DFT results

Buckingham (force field) run on brookite (TiO₂), +1.5% (001) biaxial strain, out-of-plane dimension fixed finished: strain-induced change in total energy = 6.187 meV atom⁻¹, mean biaxial stress (tension positive) = 6.072 GPa
PET-OMat-S (machine-learned potential) run on Np₂Te₅ in P4₂/nmc, no. 137, uniaxial [110] strain of +1% finished: strain-induced change in total energy = 0.405 meV atom⁻¹, uniaxial normal stress (compression negative) = 0.450 GPa
PET-OMAD-S (machine-learned potential) run on akimotoite (MgSiO3) in R-3, -4.5% uniaxial strain along [1-100] finished: strain-induced change in total energy = 21.56 meV atom⁻¹, uniaxial normal stress (compression negative) = -17.54 GPa
DFT (PBEsol) run on TlCuO₂ in P6₃/mmc, no. 194, (0001) biaxial strain, ε = -1.5% finished: strain-induced change in total energy = 2.946 meV atom⁻¹, mean biaxial stress (tension positive) = -1.857 GPa
MACE-MPA-0 (machine-learned potential) run on rock-salt GaTe in Fm-3m, +1.5% uniaxial strain along [001] finished: strain-induced change in total energy = 1.245 meV atom⁻¹, uniaxial normal stress (compression negative) = 0.991 GPa
DFT (PBEsol) run on HgCdSTe in R3m, no. 160, (0001) biaxial strain, ε = -2% finished: strain-induced change in total energy = 6.237 meV atom⁻¹, mean biaxial stress (tension positive) = -1.631 GPa
MACE-MPA-0 (machine-learned potential) run on SrPd₂SnP in I4mm, no. 107, (001) biaxial strain, ε = -2.4% finished: strain-induced change in total energy = 3.123 meV atom⁻¹, mean biaxial stress (tension positive) = -0.918 GPa
PET-MAD-S 1.6 (machine-learned potential) run on CdBe4S3Te2 in Imm2, +1.12% shear strain between [001] and [100] finished: strain-induced change in total energy = 0.407 meV atom⁻¹, shearing stress (τ) = 0.567 GPa
MACE-MPA-0 (machine-learned potential) run on YFe₂Ge₂ in I4/mmm, no. 139, +2.25% (001) biaxial strain, out-of-plane dimension fixed finished: strain-induced change in total energy = 8.687 meV atom⁻¹, mean biaxial stress (tension positive) = 3.711 GPa
DFT (r2SCAN) run on Sc₂TeS in R3m, no. 160, (10-10) biaxial strain, ε = +2% finished: strain-induced change in total energy = 8.954 meV atom⁻¹, mean biaxial stress (tension positive) = 3.350 GPa
DFT (PBEsol) run on BaSrTi₂O₆ in P4mm, no. 99, (001) biaxial strain, ε = +1.6% finished: strain-induced change in total energy = 5.992 meV atom⁻¹, mean biaxial stress (tension positive) = 5.064 GPa
PET-OMat-S (machine-learned potential) run on Mn₂Fe₃Co₂Pt in C2/m, no. 12, uniaxial [001] strain of +1.2% finished: strain-induced change in total energy = 0.588 meV atom⁻¹, uniaxial normal stress (compression negative) = 1.255 GPa
PET-MAD-S 1.6 (machine-learned potential) run on Sn7S6Se in R-3, +2.25% biaxial strain in the (11-20) plane, other dimensions held finished: strain-induced change in total energy = 4.386 meV atom⁻¹, mean biaxial stress (tension positive) = 1.072 GPa
DFT (PBEsol) run on Li₄UO₅ in I4/m, no. 87, (001) biaxial strain, ε = +2.25% finished: strain-induced change in total energy = 4.451 meV atom⁻¹, mean biaxial stress (tension positive) = 2.995 GPa
PET-OMat-S (machine-learned potential) run on CrB in Cmcm, +3% shear strain between [001] and [100] finished: strain-induced change in total energy = 6.143 meV atom⁻¹, shearing stress (τ) = 7.952 GPa
DFT (PBEsol) run on PbGeTe₆ in P4/mmm, no. 123, +2.4% (110) biaxial strain, out-of-plane dimension fixed (remark: doubtful) finished: strain-induced change in total energy = 11.33 meV atom⁻¹